DFT results

crystal & functional & total energy change from the initial state [eV] \\
\hline
Si: the Si(001) surface with 1 B, 2 Cl and 2 H added, structure a23942 & r2SCAN & -0.06 \\